Calculated properties

Formula	Space group	Case	Functional	Remark	Result
C1 Si1	P63mc	scandium on the silicon sublattice at a threading edge dislocation with b = 1/3⟨11-20⟩, 4H polytype, b = 1/3⟨11-20⟩, line direction [0001], slip plane (1-100), lowest-energy core found, defect spacing 10.1 Å along the line	DFT (r2SCAN)	-	nearest-neighbour distance of Sc in the bulk, charge state -1 2.11 Å; Löwdin charge of Sc in the bulk, charge state -1 1.06 e
bare GaN(10-10) following hydrogen adsorption, 8.1 × 10¹⁴ cm⁻² H added	-	reaction H(g) → H(surface), cell area 0.99 nm²	r²SCAN+rVV10	not checked against measurements	mean energy change of the reaction on going from zero to this coverage -3.32 eV
planar-constrained hexagonal h-GaN with 4.17% of the cations replaced by Li and 4.17% by Ta	-	fully relaxed Ga44Li2Ta2N48 supercell, one special quasi-random structure	r²SCAN+rVV10	-	average Bader charge of Ga 1.70 e; average Bader charge of Li 0.88 e; average Bader charge of Ta 2.57 e; average Bader charge of N -1.70 e
isolated Mn(ads) at step B (triangular microfacet) of Zn(0001)	-	-	DFT (PBEsol)	the same calculation in r2SCAN+rVV10 missed its lab check on metal adatoms; the adatom is metastable, as it's lower once it enters or rearranges the surface	Ead at the lower side of the step edge (isolated-atom reference, negative = stable) -3.022 eV
clean rutile TiO2(110) slab	-	ordered monolayer of the thiol C6H6S (R-SH → RS* + H*, R = phenyl, H* on a surface anion), Γ = 3.49 molecules nm⁻², 2/cell	optB88-vdW on rev-vdW-DF2 geometries	this kind of calculation missed its lab check; sensitive to the slab's thickness; such changes were mostly too negative; protons moved, so the layer isn't quite the equation's product	work function shift ΔΦ on coating (vacuum-level step, excluding band bending) -1.06 eV
elementary step CH3CHCH2N(CH3)CH3* + * → CH3N(CH3)CH2CHCH2* + H* on Ni2Al3(10-11) with Al termination	-	-	RPBE//rev-vdW-DF2	not checked against measurements	ΔEr (each adsorbed species calculated separately) -0.07 eV
V2N	P-31m	F migration by the interstitial mechanism, in the fastest direction, within the (001) plane, under 1 bar each of HF and H2, as if the solution stayed dilute and no compound formed	PBEsol + harmonic transition-state theory on rescaled r²SCAN geometries and vibrations	not checked against measurements; reaching this path from the most stable site may cost more	common logarithm of the permeability coefficient in atoms per metre per second at 100 °C -24.8; common logarithm of the permeability coefficient in atoms per metre per second at 400 °C -6.2; common logarithm of the permeability coefficient in atoms per metre per second at 800 °C 2.6
clean β-Si3N4(10-10) surface	-	surface N atom (bonded to 3 Si; 2.0 Å below the adsorbate-free surface's top heavy atom) beside reacted acetic acid (split into C2H3O2 (on Si) and H (on N)), adsorbate coverage of 0.76 per nm²	r²SCAN+rVV10	other products may be lower	minimum N–Si bond length 1.73 Å; largest bond length d(N–Si) 1.75 Å
aqueous Si–O bond cleavage by H2O, assisted by H3PO4, in the low-k organosilicate model cluster Si(CH3)2F-OSiH3	-	plus 3 explicit H2O, etchant conc. 1 M, proceeding associatively	r²SCAN-D4/SMD//B3LYP-D4	this method missed its lab check	Gibbs energy change ΔG for forming the prereaction complex from the separated reactants at 25 °C 26.4 kJ/mol; activation free energy from the separated reactants to the first transition state (Si–O bond formation) at 25 °C 66.5 kJ/mol; Gibbs free energy of the intermediate (adduct) relative to the separated reactants at 25 °C 62.7 kJ/mol; free energy of the second transition state (Si–O bond breaking and 2 hydrogen transfers) with respect to the isolated reactants at 25 °C 81.1 kJ/mol; free energy of the product complex with respect to the isolated reactants at 25 °C 28.3 kJ/mol
first transition state in the aqueous cleavage of the Si-N bond of Si(SiH3)3-NHSiH3 (a cluster model of silicon-rich nitride) by HF	-	3 further explicit waters, etchant at 1 mol/L, associative path; at this point: Si-F forms	ωB97M-V/SMD//B3LYP-D4	-	Wiberg bond index of the Si–N bond to the leaving group 0.64; charge of the central Si in Knizia's intrinsic atomic orbital scheme 0.46 e; net atomic charge of the leaving N from IAO population analysis -0.92 e; WBI of the forming Si–F bond 0.16
amorphous In-Ga-Zn oxide (In:Ga:Zn = 2:1:3)	-	O atom (bonded to 4 Zn; 3.21 Å from the defect) at an O vacancy holding one H (charge -1; as H on metal; the missing O was bonded to 3 In and 1 Zn; nearest metals In at 2.0 Å, In at 2.1 Å, Zn at 2.4 Å, Zn at 3.2 Å and Zn at 3.2 Å)	DFT (r2SCAN)	such values missed their lab check; a learned potential made the glass; it may ionize in a larger cell; metals trap two of the electrons, and in HSE06 such forms are almost never as stable as charge +1; includes a lasting rearrangement of the glass	¹⁷O C_Q 1.80 MHz; EFG asymmetry parameter η 0.71
monoclinic HfO2	P21/c	C on O's site next to Sr on Hf's site, charge -1, spin 1/2, on the O site with 3 Hf at a mean 2.08 Å, about C1 symmetry, nucleus: O with 1 C at 1.47 Å and 3 Hf at 2.19 to 2.24 Å, 1.47 Å from the atom with the most spin	DD-PBE0 on HSE06 geometries	-	a_iso(¹⁷O) -9.16 MHz; uniaxial hyperfine constant b of the oxygen-17 nucleus (A∥ = a + 2b) -11.2 MHz; electric quadrupole interaction constant eQV_zz/h of O-17 -7.05 MHz; integrated spin magnetization in the atom's Voronoi volume 0.068 electrons
Ti(CH3)Cl3* → Ti(CH2)Cl3* + H* on Si-terminated C54-TiSi2(111) with 10.3 Cl/nm² preadsorbed	-	A = 1.36 nm²	RPBE//rev-vdW-DF2	the layer has a lower arrangement that the search missed; the surface itself rearranges; counts from the reactant's rearranged layer; the top may be too high, as its layer is in a higher form than the reactant's; may include a further rebuilding of the surface; the clean surface was searched harder than the layer; it binds differently on the clean surface	TS energy shift, covered minus clean surface, gas-referenced 1.52 eV
reaction Sc(acac)3* → Sc(acac)2* + acac* on Al/Sc-terminated Al3Sc(111) precovered with 10.3 Sc per nm²	-	2.03 nm² cell, acac: acetylacetonate	r²SCAN+rVV10//rev-vdW-DF2	the same calculation in rev-vdW-DF2 missed its lab check on clean surfaces' barriers; the saddle has no imaginary mode on a rigid slab; it binds differently on the clean surface	TS energy shift, covered minus clean surface, gas-referenced -9.30 eV
uncovered (111) face of nickel	-	band of the symmetric Mo-O stretch of O bonded to Mo and Ni (one mode per cell) at the reacting site after the step MoO2Cl2 → MoO2Cl* + Cl*, simulation cell of 0.8 nm²	rev-vdW-DF2	the product may have lower forms	⟨d⟩ of the stretching bonds 1.765 Å
pristine m-ZrO2(001)	-	ordered monolayer of the carboxylic acid C5H10O2 (R-COOH → RCOO* + H*, R = butyl, H* on a surface anion)	r²SCAN+rVV10 on rev-vdW-DF2 geometries	not checked against measurements; the surface may rebuild to a lower form; a small difference, which magnifies errors; at one density or more, includes a rearrangement of the surface	energy change per molecule added on taking the packing density from 2.48 to 3.73 per nm² (negative if energy is released) -2.3 eV